| compound | case | method | remark | result |
|---|---|---|---|---|
| CHCCHCO adsorbed on Rh(111) | - | rev-vdW-DF2 | this method missed its lab check | Ead (negative = bound) -4.12 eV; energy of formation from CH4(g), H2O(g) and H2(g) 4.46 eV |
| SiMe3(OEt) adsorbed on Si(100)-(2×1), with one H on each dimer atom | coverage 0.85 per nm², intact | r²SCAN+rVV10 in VASP | not checked against measurements | energy of adsorption, negative when adsorption is favorable -0.41 eV |
| ZrCp(NMe2)3 adsorbed on AlN(0001), with NH2 on three in four of the top Al atoms and NH3 on the rest | coverage 1.00 per nm², intact | ωB97M-V//r²SCAN+rVV10 | not checked against measurements; the slab has an unscreened polarization field | energy of adsorption, negative when adsorption is favorable -0.92 eV |
| EtSH adsorbed on α-cristobalite SiO2(101) with 4.9 F per nm² | coverage 0.61 per nm², intact | r²SCAN+rVV10 | not checked against measurements | energy of adsorption, negative when adsorption is favorable -0.38 eV |
| Ru(EtCp)2 adsorbed on bare Si0.5Ge0.5(100), with buckled dimers (p(2×2)) | coverage 0.82 per nm², intact | HSE06-D3//r²SCAN+rVV10 | the same calculation in r2SCAN+rVV10 missed its lab check; partly dissociated, with a bond stretched by over 18%; one random arrangement of the alloy | energy of adsorption, negative when adsorption is favorable -1.35 eV |
| TiCl4 on hydroxylated bixbyite Y2O3(111) with 3.1 bridging OH per nm² | coverage 0.52 per nm², intact | rev-vdW-DF2//r²SCAN+rVV10 | not checked against measurements; at best metastable, as a reacted form is lower in r2SCAN+rVV10 | energy of adsorption, negative when adsorption is favorable -2.87 eV |
| SiCl4 adsorbed on a free monolayer of h-BN | coverage 0.74 per nm², intact | RPA+rSE@PBEsol//r²SCAN+rVV10 | not checked against measurements | energy of adsorption, negative when adsorption is favorable -0.34 eV |
| RuCp2 adsorbed on Ge(100)-(2×1), with one H on each dimer atom | coverage 0.78 per nm², intact | HSE06-D3//r²SCAN+rVV10 | not checked against measurements | energy of adsorption, negative when adsorption is favorable -0.69 eV |
| HCl adsorbed on Si-terminated C49-TiSi2(021) (axes a < c < b) | - | rev-vdW-DF2 | this method missed its lab check | Ead (negative = bound) -0.25 eV |
| HCN adsorbed on the Al-terminated θ-CuAl2(001) surface | - | r²SCAN+rVV10//rev-vdW-DF2 | the same calculation in rev-vdW-DF2 missed its lab check; the surface itself rearranges | Ead (negative = bound) -1.72 eV; energy of formation from CH4(g), NH3(g) and H2(g) 1.87 eV |
| H2O adsorbed on bare tetragonal SrTiO3(001) with TiO2 termination | coverage 0.83 per nm², intact | ωB97M-V//r²SCAN+rVV10 | the real surface's reconstruction is left out | energy of adsorption, negative when adsorption is favorable -1.02 eV |
| pyridine adsorbed on bare InP(110) | coverage 0.68 per nm², intact | ωB97M-V//r²SCAN+rVV10 | the same calculation in r2SCAN+rVV10 missed its lab check | energy of adsorption, negative when adsorption is favorable -1.35 eV |
| atomic Cl adsorbed on hydroxylated α-Al2O3(1-102), with 4.1 terminal OH and 4.1 bridging OH per nm² | coverage 0.82 per nm² | ωB97M-V//r²SCAN+rVV10 | not checked against measurements | energy of adsorption, negative when adsorption is favorable -0.96 eV; Ead referenced to 0.5 Cl2 0.29 eV |
| SiMe3(NMe2) adsorbed on a free monolayer of MoS2 | coverage 0.72 per nm², intact | RPA+rSE@PBEsol//r²SCAN+rVV10 | not checked against measurements | energy of adsorption, negative when adsorption is favorable -0.56 eV |
| atomic H adsorbed on hydroxylated hexagonal La2O3(0001), with 10.0 OH per nm² | coverage 0.83 per nm² | r²SCAN+rVV10 | not checked against measurements; a self-trapped state could be lower; distant slab atoms move, so it may depend on the cell's size; one of several forms of this termination; the surface is metastable, as it has a lower form | energy of adsorption, negative when adsorption is favorable -1.09 eV; Ead referenced to 0.5 H2 1.24 eV |
| NO over Mo(110) half covered by a (2×1) O adlayer in threefold hollows | coverage 0.89 per nm², intact | RPBE | not checked against measurements; a bond of the surface opens | energy of adsorption, negative when adsorption is favorable -2.21 eV |
| Ni(PF3)4(ads) on (Ni,Si)-terminated NiSi(111) with H preadsorbed at 2.6 nm⁻² | 1.54 nm² cell | RPBE//rev-vdW-DF2 | the same calculation in rev-vdW-DF2 missed its lab check on clean surfaces | Ead (negative = bound) 0.24 eV; adsorption energy penalty vs. the clean surface (positive = weaker binding) -0.01 eV |
| MgCp2 adsorbed on amorphous Si3N4 with 4.3 NH2 and 4.3 NH per nm² | coverage 0.86 per nm², intact | RPBE-D3//r²SCAN+rVV10 | not checked against measurements; partly dissociated, with a bond stretched by over 18%; one small patch, and a learned potential made the glass; the surface is metastable, as it has a lower form | energy of adsorption, negative when adsorption is favorable -1.46 eV |
| WCl3 adspecies on the Si termination of tetragonal WSi2(112) | - | r²SCAN+rVV10//rev-vdW-DF2 | the same calculation in rev-vdW-DF2 missed its lab check | Ead (negative = bound) -5.34 eV; formation energy referenced to solid W and gas-phase HCl and H2 -3.62 eV |
| NO/NiSi2(111) (Si-terminated) | - | r²SCAN+rVV10//rev-vdW-DF2 | the same calculation in rev-vdW-DF2 missed its lab check; the surface itself rearranges | Ead (negative = bound) -1.42 eV; energy of formation from NH3(g), H2O(g) and H2(g) 3.04 eV |
| C2H4 on 4H-SiC(0001) terminated by one H atom per surface Si atom | coverage 1.02 per nm², intact | r²SCAN+rVV10 in VASP | not checked against measurements | energy of adsorption, negative when adsorption is favorable -0.14 eV |
| H2O2* on β-Ga2O3(010) fluorinated with 2.9 on-top and 8.7 bridging F per nm² | coverage 0.73 per nm², intact | rev-vdW-DF2//r²SCAN+rVV10 | not checked against measurements; the surface is metastable, as it has a lower form; a bond of the surface opens | energy of adsorption, negative when adsorption is favorable -1.37 eV |
| CO* on tetragonal MoSi2(110) (Mo/Si termination) | - | RPBE//rev-vdW-DF2 | the same calculation in rev-vdW-DF2 missed its lab check | Ead (negative = bound) -1.62 eV; energy of formation from CH4(g), H2O(g) and H2(g) 1.09 eV |
| acetylacetone (enol) adsorbed on Ru(0001), with a full layer of H in fcc hollows | coverage 0.99 per nm², intact | r²SCAN+rVV10 | not checked against measurements | energy of adsorption, negative when adsorption is favorable -0.67 eV |